Simulation summary

Calculations on electrons in the conduction band of monoclinic As4HfNi3PdZr2 [No. 6] with HSE06+SOC yield a thermoelectric power at 900 K and a carrier density of 1e+18 cm⁻³ of 0 μV K⁻¹, a thermoelectric power at 900 K and a carrier density of 1e+19 cm⁻³ of 0 μV K⁻¹, a thermoelectric power at 900 K and a carrier density of 1e+20 cm⁻³ of -4 μV K⁻¹ and a thermoelectric power at 900 K and a carrier density of 1e+21 cm⁻³ of -33 μV K⁻¹.
With HSE, we obtain for p-type transport in monoclinic ClHoO4W [No. 12] a thermoelectric power at 900 K and a carrier density of 1e+18 cm⁻³ of 763 μV K⁻¹, a thermoelectric power at 900 K and a carrier density of 1e+19 cm⁻³ of 565 μV K⁻¹, a thermoelectric power at 900 K and a carrier density of 1e+20 cm⁻³ of 366 μV K⁻¹ and a thermoelectric power at 900 K and a carrier density of 1e+21 cm⁻³ of 159 μV K⁻¹.
With r2SCAN+SOC, we obtain for p-type transport in monoclinic CdC5ONH5Cl2 [No. 15] a thermoelectric power at 900 K and a carrier density of 1e+18 cm⁻³ of 755 μV K⁻¹, a thermoelectric power at 900 K and a carrier density of 1e+19 cm⁻³ of 556 μV K⁻¹, a thermoelectric power at 900 K and a carrier density of 1e+20 cm⁻³ of 357 μV K⁻¹ and a thermoelectric power at 900 K and a carrier density of 1e+21 cm⁻³ of 148 μV K⁻¹.
With HSE06+SOC, we obtain for p-type transport in monoclinic Ca3Li4N6Si2 [No. 12] a thermoelectric power at 900 K and a carrier density of 1e+18 cm⁻³ of 712 μV K⁻¹, a thermoelectric power at 900 K and a carrier density of 1e+19 cm⁻³ of 514 μV K⁻¹, a thermoelectric power at 900 K and a carrier density of 1e+20 cm⁻³ of 317 μV K⁻¹ and a thermoelectric power at 900 K and a carrier density of 1e+21 cm⁻³ of 130 μV K⁻¹.